Within r2SCAN meta-GGA, O bound to the Al vacancy in Al3Ru2 (space group No. 139) (the lowest of the inequivalent Al sites, O next to 4 Al and 1 Ru, one Ru atom moved from its own site to a site of Al) (remark: not checked against measurements) is found to have a binding energy of interstitial O to the vacancy (positive if they attract, without zero-point energy) of 1.20 eV and a binding energy of interstitial O to the vacancy (positive if they attract, with zero-point energy) of 1.22 eV.

A Mg_Si center in silicon (charge 0, C3v but nearly Td symmetry) was studied in RPBE at r²SCAN's lattice, where its mean distance from Mg to 4 Si neighbours (for the defect's Mg, 64-site cell, one k-point) equals 2.553 Å.

the (30-32) twin boundary in WC-type WC was studied in RPBE (remark: not checked against measurements), where its work of separation equals 3.74 J/m².

A vacancy of Al next to a vacancy of O in θ-Al2O3 (space group C2/m) (charge -2, spin 1/2, on the Al site with 4 O at a mean 1.77 Å and the O site with 3 Al at a mean 1.83 Å, about Cs symmetry, nucleus: O with 4 Al at 1.80 to 2.06 Å, 1.93 Å from the atom with the most spin, mean of 2 alike) was studied in r²SCAN on HSE06 geometries, where its quadrupole coupling eQVzz/h of ¹⁷O equals -0.86 MHz and its net spin on the atom (in its Voronoi cell) equals 0.042 electrons.

The reaction triazole → C2H2N3* + H* (by N-H scission; triazole = 1,2,4-triazole) on amorphous HfO2 with 6.7 OH per nm² (1.19 nm² cell) was studied in ωB97M-V//r²SCAN+rVV10 (remark: not checked against measurements; one patch of a glass that a learned potential made), where its reaction energy (from the separated reactants to the adsorbed products) equals -1.22 eV.

Within r²SCAN+rVV10, a single adsorbed Co atom on Co(0001) surface-alloyed with Zr to 25% of the top layer (remark: this method missed its lab check on metal adatoms; the added element's arrangement is assumed) is found to have an adsorption energy from the free atom (negative if bound) of -4.402 eV.

The ligand transfer F* + Si(CH3)4 → CH3* + SiF(CH3)3, which hands CH3 to a top Al atom (originally bonded to 6 F) on 6-fold site of α-AlF3(01-12) (A = 1.92 nm² per surface cell) was studied in HSE06-D3(BJ)//r²SCAN+rVV10 (remark: r2SCAN+rVV10 missed its lab check on barriers; a lower path may exist), where its activation barrier (from the adsorbed state) equals 2.48 eV, its transition-state energy (relative to the separated reactants) equals 1.59 eV and its reverse barrier (from the adsorbed products) equals 1.26 eV.

A Bi_Te center in α-molybdenum ditelluride was studied in HSE06 hybrid DFT (remark: not checked against measurements), where its highest stable charge equals 0.00 e and its lowest stable charge equals -1 e.

Within PBE0-D3(BJ)/SMD//B3LYP-D4, the aqueous reaction Si(NHSiH3)2(NH2)-NH2 + OH⁻ (Si–N scission, SiN_x cluster model) (3 extra explicit H2O, [etchant] = 1 M, associative pathway) (remark: this method missed its lab check; in ωB97M-V/SMD it lies below a neighboring minimum, so is no barrier from that side) is found to have a Gibbs energy of the second transition state relative to the separated reactants (H transfer, 25 °C) of 36.0 kJ/mol and a Gibbs energy of the third transition state relative to the separated reactants (Si-N breaks, 25 °C) of 15.3 kJ/mol.

Within HSE06 hybrid DFT, P42/nmc-phase ZrO2 whose cation sites are 6.25% Ga and whose anion sites are 3.12% F (0 GPa, Zr30Ga2O62F2 quasirandom supercell, single configuration) (remark: not checked against measurements; the tetragonal cell is distorted, and is tetragonal only on average) is found to have a calculated band gap (counting any defect levels) of 5.84 eV.

Within r2SCAN meta-GGA, cobalt interstitial in methylated silica glass (SiCOH) with two methyls per three silicon atoms (net charge -1, mean of per-cell minimum-energy sites) (remark: this method missed its lab check; the glass is a bond-switching model) is found to have a distance from Co to its nearest atom of 1.65 Å.

Within ωB97M(2)//PBE0-D3(BJ), the gas-phase reaction In(OEt) → In(OH) + C2H4 (remark: not checked against measurements) is found to have an activation enthalpy at 298 K (one step) of 257.8 kJ/mol.